DFT results

Rh2Pt3Zn3 (space group Pmmm) by r2SCAN => magnetization M 0.00 μB per atom
CaNiAl₂ (space group Cmcm) by derived from r2SCAN and from the RPA on formation and cohesion (on r2SCAN's orbitals) => absolute difference between the RPA and DFT formation energies 0.05 eV atom⁻¹
FeVS₂ (space group C2/c) by HSE06 => computed band gap 1.87 eV
SnIrTeSe6 (space group P2/m) by r2SCAN+rVV10 => atomic volume 24.4 A^3/atom